Within HSE06, YScSe2O6F2 (Pm, monoclinic) is found to have an average distance from Y to its 7 nearest neighbors of 2.251 Å and an average distance from Sc to its 7 nearest neighbors of 2.199 Å.
CdSnZn2Te4 (100) (I-4, tetragonal) (16.3 Å thick) was studied in r2SCAN, where its γ_surf equals 0.2 J m⁻².